First-principles data

C15 TaCo2, Nb_Co, 1-in-16 replacement
functional: OFR2
remark: doubtful: it includes the strain energy of another functional's geometry
energy of substitution: 0.76 eV

CsPbCO3F (P-6m2), Ge_C, 1-in-6 replacement
functional: MACE-MPA-0 (machine-learned potential)
remark: doubtful: the cell's symmetry or starting geometry may have kept it from a lower structure
energy of substitution: 1.86 eV

KLiS (P6_3/mmc), Br_S, 1-in-8 replacement
functional: PET-OMat-S+D3(BJ) (machine-learned potential)
energy of substitution: 0.57 eV

Cs2InF5 (P4/mmm), Sr_Cs, 1-in-8 replacement
functional: DFT (r2SCAN)
energy of substitution: 0.08 eV

AlB2-type vanadium diboride, Al_V, 1-in-8 replacement
functional: hybrid DFT (HSE06)
remark: doubtful: it includes the strain energy of another functional's geometry
energy of substitution: 2.81 eV

barium thiosilicate (Ama2), Al_Si, 1-in-4 replacement
functional: r2SCAN+D3(BJ)
energy of substitution: 0.87 eV

MgSnSi2O7 (C2), Ge_Si, 1-in-6 replacement
functional: hybrid DFT (HSE06)
remark: doubtful: it includes the strain energy of another functional's geometry
energy of substitution: 3.56 eV

NiAs-type titanium monoselenide (P6_3/mmc), Nb_Ti, 1-in-18 replacement
functional: AM05
remark: doubtful: it includes the strain energy of another functional's geometry
energy of substitution: 0.94 eV

wolframite nickel(II) tungstate, Cl_O (next to 1 Ni and 2 W), 1-in-16 replacement
functional: optPBE-vdW
remark: not the ground state; doubtful: it includes the strain energy of another functional's geometry
energy of substitution: 2.55 eV

AgH4WNS4 (I-4), Si_N, 1-in-4 replacement
functional: HSE06+D3(BJ)
remark: doubtful: it includes the strain energy of another functional's geometry
energy of substitution: 4.47 eV

Hf2Ge (I4/mcm), Mg_Ge, 1-in-8 replacement
functional: MACE-MPA-0 (machine-learned potential)
energy of substitution: 2.85 eV

Y10Ga3Bi3 (P-62m), Sc_Y (next to 3 Bi, 2 Ga and 10 Y), 1-in-20 replacement
functional: hybrid DFT (HSE06)
energy of substitution: 0.36 eV